Computed values

A Zn_Mn center in τ-AlMn (P4/mmm, no. 123) (sublattice concentration 1/16) was studied in r²SCAN+rVV10, where its substitutional energy equals 0.70 eV.
Within vdW-DF-C09, a (001) film of RuFeIr3 (about 10 Å thick (on the ordered crystal's own axes), with Pd for the outermost Ir) is found to have a density of states within about 0.2 eV of the Fermi energy of 1.262 states/eV per atom, a spin polarisation near the Fermi level of 8.07 % and a largest single-site spin moment (m_max) of 1.974 μ_B.
A neutral Vac_Al center (next to 4 As) in ordered Ga0.25Al0.75P0.25As0.75 (P3m1, no. 156) (32-site supercell) was studied in r²SCAN+D4 (remark: doubtful: the moment doesn't fit the electron count, so bands are partly filled on this k-mesh), where its computed maximum bandgap in the neighbourhood of the Fermi energy equals 1.120 eV and its computed E_LUMO − E_HOMO equals 0.000 eV.
Within PET-OMat-S (machine-learned potential), a (001)-oriented surface of GaPd5Pt6 (Immm, no. 71) (film thickness 17.5 Å) is found to have a γ_surf of 1.66 J/m2.
A neutral Vac_Ni center in double perovskite NiMnBi2O6 (P2_1/c, no. 14) (relative to the pure elements, supercell of 40 atoms) was studied in HSE06 hybrid DFT (remark: doubtful: it includes the strain energy of another functional's geometry), where its defect formation enthalpy ΔH_f equals 4.48 eV.
SbNO (Cc, no. 9) was studied in HSE06 hybrid DFT, where its hole effective mass m_h* harmonically averaged over directions equals 2.530 m0.
Within DFT (PBEsol), Hf3Mo2Pd (Cmmm) is found to have a density of states within about 0.2 eV of the Fermi energy of 0.988 states/eV per atom, a VRH shear modulus G of 61.97 GPa, a polycrystalline Young's modulus (Hill) of 166.0 GPa, a Poisson's ratio (Voigt–Reuss–Hill average) of 0.339, a longitudinal acoustic velocity (polycrystalline average) of 4.403 km/s and a speed of sound (shear waves, polycrystal) of 2.173 km/s.
Within r2SCAN meta-GGA, a (001)-oriented slab of LaCaSi2 (roughly 13 angstroms thick, using the ordered phase's crystallographic axes, outermost silicon atoms replaced by germanium) is found to have a work function of 3.68 eV.